Simulation summary

Formula & Theory & Remark & Result \\
\hline
amorphous Ge25As17Se44Te14 & r2SCAN+rVV10 & a learned potential made the glass; this method failed its lab check; its conductivities tend to be low & Allen–Feldman κ at 100 K 0.131 W/(m K); Allen–Feldman κ at 150 K 0.138 W/(m K); Allen–Feldman κ at 200 K 0.142 W/(m K); Allen–Feldman κ at 250 K 0.143 W/(m K); Allen–Feldman κ at 400 K 0.145 W/(m K); Allen–Feldman κ at 500 K 0.146 W/(m K) \\
amorphous Fe$_{81}$P$_{19}$ & r2SCAN & a learned potential made the glass & mass density 7.157 g/cm^3; average coordination number 12.319; avg. bond length 2.568 Å; formation energy -0.096 eV atom⁻¹ \\